Simulation summary

1. BeCrB (#62), no spin: DFT (r2SCAN) B$_0$ 252 GPa